Formula; System; Theory; Remark; a_iso(¹⁷O) [MHz]; Axial component of the ¹⁷O hyperfine tensor, (A∥ − A_iso)/2 [MHz]
α-quartz silica; interstitial Cu atom, charge +2, spin 1/2, about C1 symmetry, nucleus: O with 2 Si at 1.65 to 1.67 Å and 1 Cu at 2.23 Å, 2.23 Å from the atom with the most spin; r²SCAN on HSE06 geometries; in a test radical the isotropic part was over 25% off the all-electron value; -26.0; -9.22